- a-InGaZnO4 obtained at a quenching rate of 3 K ps⁻¹, O atom (neighbours Zn at 1.95 Å (which has 4 O), Ga at 2.03 Å (5 O), In at 2.15 Å (3 O), In at 2.15 Å (6 O); 3.32 Å from the defect) at an O vacancy (charge +1; the missing O was bonded to 1 In, 1 Ga and 2 Zn; nearest metals In at 1.7 Å, Ga at 2.0 Å, Zn at 2.3 Å, Zn at 2.6 Å and Ga at 3.5 Å): r²SCAN (remark: a learned potential made the glass; this form is never the stable one in HSE06) spin-up minus spin-down s-electron count in the atomic PAW sphere 0.002 electrons, p-projected spin density integrated over the atomic PAW sphere 0.044 electrons